Simulation summary

r²SCAN gives an In atom (bonded to 4 O; 3.29 Å from the defect) at an O vacancy (charge +2; the missing O was bonded to 3 In and 1 Zn; nearest metals In at 2.2 Å, In at 2.4 Å, In at 2.8 Å, In at 3.3 Å and Zn at 3.5 Å) in low-density amorphous structure of InGaZnO4 at 5.53 grams per cubic centimetre (remark: not checked against measurements; a learned potential made the glass; includes a lasting rearrangement of the glass; without the cell's charged background, about 0.2 eV higher per unit of positive charge; with the core hole its sign may differ) an initial-state In 1s core-level shift (CLS) from the mean In binding energy in the defect-free film of -0.08 eV and an initial-state contribution to the In 1s binding energy shift, referenced to the same atom with no defect present of -0.05 eV.